Computed values

Formula, Space group, System, Functional, Remark, Result
diamond cubic silicon, Fd-3m, "vacancy-Li pair (Vac_Si–Li_i), total spin moment of 2 μB in the -1 charge state and 1 μB in the -2 charge state", r²SCAN, the spin is unsure; one charge would lose its carrier to a band; such values missed their lab check, emission linewidth at 0 K for hole capture by the -2 charge state 0.08 eV
m-HfO2, -, "Tc on Hf's site, net spin 3 μB at charge 0 and 2 μB at charge -1", DD-r²SCAN, the host also self-traps holes; such values missed their lab check, emission linewidth at 0 K for hole capture by the -1 charge state 0.54 eV
Si2N2O, Cmc21, "Sn on Si's site, net spin 0 μB at charge 0 and 1 μB at charge -1", HSE, one charge is never the lowest (negative U); such values missed their lab check, emission linewidth at 0 K for hole capture by the -1 charge state 0.61 eV
β-Si3N4, P63/m, "Au on Si's site, net spin 0 μB at charge -1 and 1 μB at charge -2, in a metastable form at charge -1", HISS, a lower electronic state was found; such values missed their lab check, 0 K emission peak width (FWHM) for capture of a CBM electron by the -1 charge state 0.46 eV; emission linewidth at 0 K for hole capture by the -2 charge state 0.45 eV
monoclinic zirconium dioxide, P21/c, "Te-on-O substitution (TeO), O site with Zr coordination number 3 and average bond distance 2.09 Å, supercell moment 1 μB for charge +1, 0 μB for charge 0", HSE, it has rearranged away from the named sites; one charge is never the lowest (negative U); such values missed their lab check, 0 K emission peak width (FWHM) for capture of a CBM electron by the +1 charge state 0.50 eV
α-gallium(III) nitride, -, "interstitial Co atom (Co_i), total spin moment of 3 μB in the +2 charge state and 2 μB in the +1 charge state", r²SCAN, such values missed their lab check, 0 K emission peak width (FWHM) for capture of a CBM electron by the +2 charge state 0.39 eV
low quartz (silicon dioxide), -, "Si self-interstitial (Si_i), total spin moment of 1 μB in the +3 charge state and 0 μB in the +2 charge state", HISS, one charge is never the lowest (negative U); an unsure charge correction; such values missed their lab check, 0 K emission peak width (FWHM) for capture of a CBM electron by the +3 charge state 0.69 eV
4H-silicon carbide, -, "carbon–silicon divacancy (VC–VSi), h site of Si, k site of C, net magnetization 2 μB in the 0 charge state and 1 μB in the -1 charge state, -1 charge state in a metastable structure", HSE, the spin is unsure; such values missed their lab check, 0 K emission peak width (FWHM) for capture of a CBM electron by the 0 charge state 0.36 eV; emission linewidth at 0 K for hole capture by the -1 charge state 0.36 eV
α-aluminum oxide, -, "Br-on-O substitution (BrO), total spin moment of 0 μB in the +5 charge state and 1 μB in the +4 charge state", HSE, it has rearranged away from the named sites; one charge is never the lowest (negative U); an unsure charge correction; such values missed their lab check, 0 K emission peak width (FWHM) for capture of a CBM electron by the +5 charge state 0.71 eV
zinc-blende SiGe, F-43m, "Mn on Si's site, an ordered alloy, net spin 4 μB at charge -1 and 5 μB at charge -2", HISS, such values missed their lab check, 0 K emission peak width (FWHM) for capture of a CBM electron by the -1 charge state 0.12 eV; emission linewidth at 0 K for hole capture by the -2 charge state 0.11 eV
diamond (carbon), -, "Ge–vacancy pair (GeC–VC), total spin moment of 1 μB in the -1 charge state and 0 μB in the -2 charge state", HISS, such values missed their lab check, 0 K emission peak width (FWHM) for capture of a CBM electron by the -1 charge state 0.21 eV; emission linewidth at 0 K for hole capture by the -2 charge state 0.13 eV
HfZrO4, Pc, "W on Hf's site, net spin 2 μB at charge -2 and 1 μB at charge -3", HISS, one charge is never the lowest (negative U); the host also self-traps holes; such values missed their lab check, emission linewidth at 0 K for hole capture by the -3 charge state 0.42 eV